compound, space group, method, remark, formation energy per atom [eV atom⁻¹]
cubic Ba₃IrO₆, "Fm3̄m, No. 225", HSE06, doubtful: it includes the strain energy of another functional's geometry, -2.0